Computed values

Formula, Space group, Case, Method, Remark, Result
double perovskite Sr₂AlTaO₆, Fm3̄m, -, DFT-r2SCAN, -, "softest optical mode frequency at q = 0 (negative if unstable) 48.74 1/cm; relative permittivity εr (electronic contribution, averaged over directions) 4.016; polarization-averaged long-wavelength refractive index 2.004; birefringence (ne − no) 0.000"
CoGe4, Ccce, -, DFT-PBEsol, -, calculated density 7.335 g/cm^3; average nearest-neighbor distance ⟨dNN⟩ 2.420 angstrom; unit-cell parameter a 5.560 angstrom; unit cell dimension b 10.35 angstrom; c 5.499 angstrom; avg. NN distance at the Ge site (9 neighbors) 2.734 angstrom
Sc₂CoAg, P4/mmm, -, HSE12s, doubtful, net magnetization 0.27 μ_B/atom
GaAl₃As₂Sb₂, P3m1, -, LAK, -, computed lowest direct band-gap energy E_dir 0.369 eV
InAlSe₃, C2/m, under an applied pressure of 6 GPa, r²SCAN+D3(BJ), without LO-TO splitting, ω_max(Γ) 419 1/cm
V₆NiPt, Pm3̄, with the lattice vectors of Ta₆NiPt, DFT-HSE06, -, softest optical mode frequency at q = 0 (negative if unstable) -97.09 1/cm
IrN2, P21/c, -1.2% biaxial strain in the (010) plane, CHGNet 0.3.0 (machine-learned potential), doubtful, V/N 9.1 Å³/atom
w-InN, -, under uniaxial strain of -2.4% in the [112̄0] direction, vdW-DF2, -, softest optical mode frequency at q = 0 (negative if unstable) 81.28 1/cm